formula & symmetry & case & functional & remark & result \\
\hline
Ba4As2HBr & R-3m & +3% (0001) biaxial strain, out-of-plane dimension fixed & SevenNet-0 (machine-learned potential) & doubtful: it relaxed to a cell whose proportions differ from the given one's by over 8% & lowest optical-branch frequency at the BZ center (negative for an imaginary mode) 21.67 1/cm \\
Li2ThGeSe2S2 & P2/m & - & DFT (PBEsol) & - & bulk modulus 45 GPa \\